According to DFT (r2SCAN), LuSbO4 (space group I41/a) has an electron effective mass of 0.39 electron masses.

According to r2SCAN+U, In2MnNiO6 (space group R3) has an electron effective mass of 1.41 electron masses.

At the DFT (r2SCAN) level, Al2Se3 (space group Cc) shows an electron effective mass of 0.26 electron masses.

According to DFT (r2SCAN), Sr2GaSbO6 (space group Fm-3m) has an electron effective mass of 0.24 electron masses.

According to r2SCAN+D4, LiI3 (space group R32) has an electron effective mass of 0.22 electron masses.

At the DFT (r2SCAN) level, InZnPS (space group Pmn21) shows an electron effective mass of 0.15 electron masses.

At the r2SCAN+rVV10 level, Tl2SeO3 (space group C2) shows an electron effective mass of 1.92 electron masses.

According to DFT (r2SCAN), Rb2ZrV2O8 (space group P-3) has an electron effective mass of 2.08 electron masses.

At the DFT (r2SCAN) level, Hg2As3Br (space group C2/c) shows an electron effective mass of 0.35 electron masses.

At the DFT (r2SCAN) level, TlInS2 (space group I4/mcm) shows an electron effective mass of 0.42 electron masses.

According to DFT (r2SCAN), AlBN2 (space group R-3m) has an electron effective mass of 0.72 electron masses.

According to r2SCAN+rVV10, Nb3TeI7 (space group P3m1) has an electron effective mass of 1.24 electron masses.